Calculations on scission of surface-bound Ru(CO)4 into surface-bound Ru(CO)3 and CO on Ru(0001) predosed with H to 3.9 atoms/nm² (cell cross-section 1.02 nm^2) with harmonic transition-state theory on optB88-vdW//rev-vdW-DF2 (remark: the same calculation in rev-vdW-DF2 missed its lab check on clean surfaces' barriers; the search may have missed a lower arrangement of the layer; an earlier saddle may be higher; may be too fast, as any rise to the separated fragments isn't counted) yield a log10 of the reactive sticking coefficient at 300 °C, neglecting site blocking by the layer of 0.0. Calculations on the surface reaction HCOOH_ads → HCOO_ads + H_ads on Mo(110) with 10.7 × 10¹⁴ cm⁻² of preadsorbed O (cell cross-section 1.12 nm^2) with harmonic transition-state theory on RPBE//rev-vdW-DF2 (remark: the layer has a lower arrangement that the search missed; counts from the reactant's rearranged layer; the top may be too high, as its layer is in a higher form than the reactant's; any barrier to entering the layer is left out) yield a log10 of the reactive sticking coefficient at 300 °C, neglecting site blocking by the layer of -11.5. With harmonic transition-state theory on r2SCAN+rVV10//rev-vdW-DF2, we obtain for the reaction Rh(cod)(Cp)* → Rh(cod)* + (Cp)* on Rh(111) precovered with 5.1 O per nm² (1.57 nm² cell, cod: 1,5-cyclooctadiene) (remark: the same calculation in rev-vdW-DF2 missed its lab check on clean surfaces' barriers; any barrier to entering the layer is left out; the saddle is mainly another motion than the bond's breaking; the slab's lower magnetic state isn't used; may be too fast, as any rise to the separated fragments isn't counted) a log10 of the reactive sticking coefficient at 300 °C, neglecting site blocking by the layer of 0.0.